| formula | case | method | remark | P 2p core-level binding energy shift from the defect-free crystal [eV] | initial-state term of ΔE_B(P 2p) (defective minus perfect crystal) [eV] | screening contribution to the P 2p binding-energy shift with respect to the pristine crystal [eV] |
|---|---|---|---|---|---|---|
| zinc-blende indium(III) phosphide | Va_In defect, charge -3, atom: P with 3 In at 2.53 Å, 2.2 Å from the defect | r2SCAN ΔSCF | such values missed their lab check, which had only other elements; one k-point can split like atoms by about 0.3 eV | -1.23 | -1.19 | -0.04 |